* tetragonal Cr3FeS4 (I-42m, no. 121), cell parameters taken from Cu3FeS4: PBEsol+DMFT largest lasting moment of a d shell in the paramagnet 3.121 μB, largest instantaneous moment of a d shell 3.466 μB